DFT results

formula & space group & theory & Poisson's ratio (Voigt–Reuss–Hill average) & vL (polycrystal) [km/s] & polycrystalline transverse sound velocity [km/s] & Debye temperature (elastic) [K] \\
\hline
NaLiCoSnO4 & P2/m & DFT-PBEsol & 0.289 & 5.660 & 3.081 & 463.6 \\